TiSiO4 in Cmmm, No. 65 by hybrid DFT (HSE06) -> calculated smallest direct gap 2.678 eV
MgCd2ZnO4 in Pmm2 by DFT (r2SCAN) (remark: doubtful) -> hole mass (harmonic mean over directions) 0.515 m_e
CaRh2Ge2 in I4/mmm by hybrid DFT (HSE06) -> volume 17.8 Å³ per atom
Y2VAsO8 in I-4m2, No. 119 by LDA+U -> elastic constant C44 55.94 GPa, Poisson's ratio (Hill average) 0.333, longitudinal speed of sound in a polycrystal 6.943 km/s, transverse speed of sound in a polycrystal 3.475 km/s, elastic Debye temperature 497.4 K
Ga4AlN5 in I-4m2, at 2 GPa by mBJ -> calculated smallest direct gap 3.294 eV [experimental value: Al0.2Ga0.8N (alloy, P63mc): optical gap 3.88 eV (film, 298 K, n-type, on sapphire, transmission cut-off near 320 nm, optical transmission)]
Ta2NbW3 in P4/mmm, No. 123 by DFT (LDA) -> density of states within about 0.4 eV of the Fermi level 0.735 states/eV per atom
Rh7Ga in Fm-3m, No. 225 by DFT-PBEsol -> bulk modulus 274 GPa
ScLaPt2Al2 in P-3m1 by hybrid DFT (HSE06) -> volume 20.1 Å³ per atom